Calculated properties

Task: estimate the GGA-PBE result for the (10-10) surface of YRe2 in P63/mmc (4.7 Å film).
Answer: surface energy per unit area 2.09 J/m2

Task: estimate the r2SCAN+rVV10 result for an eta-Ni$_{3}$Ti(0001) slab in P6$_{3}$/mmc, No. 194 (10.4 Å thick film) (remark: doubtful: it includes the strain energy of another functional's geometry).
Answer: surface energy per unit area 2.66 J/m2